Calculated properties

| Formula | System | Theory | Remark | Result |
|---|---|---|---|---|
| diamond (carbon) | N_C-B_C associate, q = -1, point group Cs | HSE06 at r²SCAN's lattice | - | mean N–C distance (defect N to 2 C neighbours) 1.447 Å; B–N bond length at the defect 1.517 Å |
| Ge interstitial in a-Ti42Si8N50 | optimized from starting points in the largest free-volume pockets, avg. over sites | RPBE on r²SCAN geometries | the same calculation in r2SCAN missed its lab check; a learned potential made the glass; the glass settled further at some sites; other atoms move most in some hops; single hops understate the barrier to diffusion | lowest barrier for a single hop 1.56 eV |
| 2H-aluminum nitride | Sc_Al-Ge_Al associate, charge 0, spin 1/2, about C1 symmetry, nucleus: Ge with 4 N at 1.89 to 1.97 Å, part of the defect and with the most spin | PBEsol on HSE06 geometries | this charge is never the stable one | nuclear quadrupole coupling constant CQ of ⁷³Ge -13.3 MHz; net unpaired spin inside the atomic Voronoi polyhedron 0.216 electrons |
| N absorbed interstitially just under the Sc-terminated ScSi(010) surface | axes c < a < b, the most weakly bound atom of an adsorbed layer of 10.3 N atoms/nm² (6 per cell), with the others left on the surface, most stable site up to 2.15 Å deep | BEEF-vdW on rescaled rev-vdW-DF2 geometries | the same calculation in rev-vdW-DF2 missed its lab check on pure metals | E_rel with respect to N_ads 0.34 eV |
| amorphous indium gallium oxide with an atomic In:Ga ratio of 1:1 | O atom (bonded to 1 In and 3 Ga; to 1 In and 2 Ga without the defect; 2.63 Å from the defect) at interstitial H (charge -1; as H on metal; nearest metals Ga at 1.7 Å, Ga at 2.0 Å, In at 3.1 Å, In at 3.1 Å and In at 3.3 Å) | DFT (r2SCAN) | not checked against measurements; a learned potential made the glass; usually not the lowest form at this charge; without the cell's charged background, about 0.2 eV higher per unit of positive charge; with the core hole its sign may differ | initial-state O 1s core-level binding energy shift relative to the O average in the defect-free film -0.04 eV; O 1s binding energy shift in the initial-state approximation, relative to the same atom without the defect 0.13 eV |
| surface reaction Al(CH3)2Cl(a) → Al(CH3)2(a) + Cl(a) on the Al termination of Al3Ti(110) in the presence of 17.1 preadsorbed Al atoms per nm² | slab area 1.4 × 10⁻¹⁴ cm² per cell | rev-vdW-DF2 | this method missed its lab check on clean surfaces' barriers | Ea from the adsorbed reactant 0.38 eV; apparent activation barrier, referenced to the gas-phase reactant -0.55 eV |
| amorphous In-Ga-Zn-O (In:Ga:Zn = 1:4:1) | O atom (bonded to 1 In, 2 Ga and 1 Zn; 3.85 Å from the defect) at interstitial H (charge +1; as a hydroxyl; nearest metals Ga at 2.4 Å, Ga at 2.4 Å, Ga at 2.7 Å, In at 3.1 Å and Ga at 3.1 Å) | HSE06 on r²SCAN geometries | such values missed their lab check; a learned potential made the glass | ¹⁷O QCC (C_Q) 2.01 MHz |
| Rh thermal ALD process RhH(PF3)4/O3/H2 on Rh(111) | doses: 10 Pa for 2 s then 100 Pa for 10 s then 100 Pa for 10 s, with 5 s purges | a mean-field microkinetic model on rev-vdW-DF2 (worse than guessing on published processes) | this model missed its lab check; unlimited, CVD-like growth from an endless supply of gas, with solid Rh2P favoured; not yet steady | net growth per cycle of rhodium at a deposition temperature of 100 °C 0.65 atoms/nm² |